compound  symmetry  case  experiment  functional  remark  result
Sc2SeS2  Fdd2  -  -  PET-MAD-S 1.6 (machine-learned potential)  -  transverse speed of sound in a polycrystal 3.373 km/s; elastic Debye temperature 394.4 K
Sc3ZnC  Pm-3m  -  -  AM05  -  volume 17.7 Å³ per atom
GaNbO4  P2/c  -  -  DFT-PBEsol  -  lowest optical phonon at the zone centre (negative if imaginary) 134.8 cm⁻¹; mean electronic relative permittivity 5.532; long-wavelength refractive index (mean over directions) 2.352
TaZrC2  R3m  -  -  optB88-vdW  -  density of states within about 0.2 eV of the Fermi level 0.474 states/eV per atom; mean Fermi velocity 3.595 10⁵ m/s
hexagonal InGaO3  -  uniaxial [11-20] strain of -0.75%  unstrained InGaO3 (β-Ga2O3 type, C2/m): band gap 3.3 eV (approximate)  DFT-HSE06  -  computed band gap 3.30 eV
TaNi2Al  Fm-3m  -0.5% (001) biaxial strain  -  DFT-HSE06  without LO-TO splitting  top optical phonon 306 cm⁻¹
C6N4  P21/c  pressure: 2 GPa  -  HSEsol  -  computed band gap 2.75 eV
KNaCdSn  F-43m  -  -  DFT-PBEsol  -  lowest optical phonon at the zone centre (negative if imaginary) 85.25 cm⁻¹
Nb3VS10  Pm  -  -  GW (G0W0 from HSE06)  -  computed band gap 1.21 eV
MgHf2Ir3  P4/mmm  cell parameters taken from MgNb2Ir3  -  DFT-PBEsol  -  resistivity at 300 K 11.7 μΩ cm
A15 Nb3Bi  -  -  -  DFT-PBEsol  without LO-TO splitting  top optical phonon 224 cm⁻¹
LiH  R3m  -  -  TPSSh  -  computed band gap 4.29 eV